Simulation summary

| Compound | System | Functional | Remark | Result |
|---|---|---|---|---|
| monoclinic HfO2 | Os_Hf defect, charge -2, atom: Hf with 7 O at 1.96 to 2.27 Å, 3.9 Å from the defect | r²SCAN | - | ground-state q_Bader(Hf) 2.60 e; Δq_Bader(Hf) relative to the pristine bulk -0.05 e |
| acetylacetone (enol) adsorbed on α-cristobalite SiO2(101) with 4.9 NH2 per nm² | molecular adsorption, coverage 0.61 nm⁻² | HSE06-D3//r²SCAN+rVV10 | not checked against measurements; the surface is metastable, as it has a lower form | ΔE_ads (negative means binding) -0.68 eV |